With r2SCAN+rVV10, we obtain for a surface O atom (bonded to Zn, and to Sn of the adsorbate; 0.6 Å above the adsorbate-free surface's top heavy atom) beside the adsorbed product of the step O-H* + SnI4 → O-SnI3* + HI on hydroxylated wurtzite ZnO(0001) (5.6 bridging OH/nm²) (coverage 0.92 × 10¹⁴ cm⁻²) (remark: the slab has an unscreened polarization field; the product may have lower forms) an O–Zn bond length of 1.93 Å and an O(surface)-Sn(adsorbate) bond distance of 1.90 Å.

Calculations on a surface O atom (bonded to Zn and Ga, and to Si of the adsorbate; 0.5 Å below the adsorbate-free surface's top heavy atom) beside intact adsorbed SiH2(NHtBu)2 on OH-terminated amorphous InGaZnO4 (6.9 OH nm⁻²) (coverage 0.43 × 10¹⁴ cm⁻²) with r2SCAN+rVV10 (remark: one small patch, and a learned potential made the glass; the surface is metastable, as it has a lower form; a bond of the surface opens) yield an O–Zn bond length of 1.92 Å, an O–Ga bond length of 1.95 Å and an O(surface)-Si(adsorbate) bond distance of 1.71 Å.